Simulation summary

ωB97M-V/SMD//B3LYP-D4 gives the aqueous cleavage of the Si-N bond of Si(NHSiH3)2(OH)-NHSiH3 (a cluster model of silicon nitride) by NH2OH (by its O) (3 further explicit waters, etchant at 1 mol/L, associative path) (remark: this method missed its lab check; the change with temperature is unreliable; ωB97M-V's Si-N barriers are far below those from measured etch rates) a Gibbs free energy of activation ΔG‡ at 80 °C for the greatest climb from the reactants or any previously reached minimum of 76.9 kJ/mol and a log10 of the pseudo-first-order Eyring rate constant per bond in s⁻¹ at 80 °C and 1 mol/L etchant of 1.5. ωB97M-V/SMD//B3LYP-D4 predicts that the breaking of the Hf-O bond in a cluster model of HfO2, Hf(OH)2F-OHf(OH)3, by aqueous H2O2 along a pathway that preserves the latter's O-O bond (3 further explicit waters, etchant at 1 mol/L, a path on which the metal first binds the new group) (remark: this method missed its lab check; the change with temperature is unreliable; the metal has fewer neighbors than in many solids, so may react far more easily than its film; the metal may hold too few waters; ωB97M-V's barriers on metals are below measured ones; forms with a further bridge, which can be much lower, were left out) has a Gibbs free energy of activation ΔG‡ at 80 °C for the greatest climb from the reactants or any previously reached minimum of 58.6 kJ/mol and a log10 of the pseudo-first-order Eyring rate constant per bond in s⁻¹ at 80 °C and 1 mol/L etchant of 4.2. ωB97M-V/SMD//B3LYP-D4 gives Al–N bond cleavage in Al(OH)2(H2O)-NHAl(OH)2(H2O) (a cluster model of AlN) by HBr in aqueous solution (3 further explicit waters, etchant at 1 mol/L, its parts already together, direct path with no adduct) (remark: this method missed its lab check; the change with temperature is unreliable; the metal has fewer neighbors than in many solids, so may react far more easily than its film; the metal may hold too few waters; ωB97M-V's barriers on metals are below measured ones; forms with a further bridge, which can be much lower, were left out) a Gibbs free energy of activation ΔG‡ at 80 °C for the greatest climb from the reactants or any previously reached minimum of 67.2 kJ/mol and a log₁₀(k_TST/s⁻¹) per bond (80 °C, [preassociated etchant] = 1 M) of 2.9. ωB97M-V/SMD//B3LYP-D4 predicts that the aqueous cleavage of the Hf-N bond of Hf(NH2)3-NHHf(NH2)3 (a cluster model of a nitrogen-rich nitride of Hf) by H3PO4 (3 further explicit waters, etchant at 1 mol/L, a path on which the metal first binds the new group) (remark: this method missed its lab check; the change with temperature is unreliable; another path, with a much lower barrier, may be taken instead; the metal has fewer neighbors than in many solids, so may react far more easily than its film; the metal may hold too few waters; ωB97M-V's barriers on metals are below measured ones; forms with a further bridge, which can be much lower, were left out) has a Gibbs free energy of activation ΔG‡ at 80 °C for the greatest climb from the reactants or any previously reached minimum of 76.9 kJ/mol, a log10 of the pseudo-first-order Eyring rate constant per bond in s⁻¹ at 80 °C and 1 mol/L etchant of 1.5, a Gibbs free energy of activation ΔG‡ at 160 °C for the greatest climb from the reactants or any previously reached minimum of 77.0 kJ/mol and a log10 of the pseudo-first-order Eyring rate constant per bond in s⁻¹ at 160 °C and 1 mol/L etchant of 3.7.